DFT results

compound, space group, system, method, result
TbIr₄B₄, "P4₂/n, No. 86", "(100) slab, outermost layer half a plane of Tb, subsurface Ir", r2SCAN, E_vac − EF 3.75 eV
Cu3AsSe3S, Cm, "(20-1) surface, ending in Cu2SeS over AsSe2 and, on the other side, ending in Cu over AsSe2", r2SCAN, avg. surface energy γs 0.31 J m-2; average tensile surface stress (τ11 + τ22)/2 0.7 N/m
C₈H₇KO₂S, "P2₁/c, No. 14", S vacancy (VS), r²SCAN+rVV10 with HSE06 band edges, (2+/+) defect level above the top of the valence band 0.94 eV; (2+/+) defect level below the bottom of the conduction band 3.37 eV; (+/0) defect level above the top of the valence band 1.70 eV; (+/0) defect level below the bottom of the conduction band 2.61 eV
CdGa₄P₄S, "R3m, No. 160", "O-on-P substitution (OP), site 3a at 0 0 0.05", r²SCAN with HSE06 band edges, "zero-phonon line energy E_ZPL for capture of a hole by the defect with charge 0 1.28 eV; dFC (hole capture, initial charge state 0) 0.19 eV; ⟨ħω⟩ (h⁺ capture, initial q = 0) 36 meV; HR factor S, lower limit (h⁺ capture, charge state 0) 5.4; classical barrier height Eb for nonradiative h⁺ capture at q = 0 1.52 eV; luminescence peak if a centre of charge 0 captures a hole radiatively 1.08 eV"